Simulation summary

r2SCAN+rVV10 gives tetragonal (P42/nmc) Hf0.5Zr0.5O2 (clamped to the polar phase's (001) plane at -3% biaxial strain, in its own lowest orientation, one quasi-random Hf16Zr16O64 cell) an average transverse effective charge Z*_T of Hf of 5.32 e, an average transverse effective charge Z*_T of Zr of 5.41 e and an average transverse effective charge Z*_T of O of -2.68 e.